Simulation summary

Crystal, Space group, Case, Method, Remark, Fermi contact term for ⁶⁹Ga [MHz], Axial hyperfine coupling constant b of ⁶⁹Ga (with A∥ = a + 2b) [MHz]
wurtzite gallium mononitride, -, "Ca–Fe complex (Ca_{Ga}–Fe_{Ga}), charge -1, spin 5/2, about Cs symmetry, nucleus: Ga with 4 N at 1.95 to 1.96 Å, 3.16 Å from the atom with the most spin", r2SCAN on HSE06 geometries, the isotropic part lacks core polarization; in a test radical the isotropic part was over 25% off the all-electron value, 7.50, 0.85
β-gallium sesquioxide, "C2/m, #12", "C–Cl complex (C_{O}–Cl_{O}), charge 0, spin 1/2, on the O site with 3 Ga at a mean 1.91 Å and the O site with 4 Ga at a mean 2.01 Å, about Cs symmetry, nucleus: Ga with 5 O at 1.91 to 2.09 Å and 1 C at 2.19 Å, 2.19 Å from the atom with the most spin", HSE06 hybrid DFT, this charge is never the stable one; the isotropic part lacks core polarization, 364, 34.9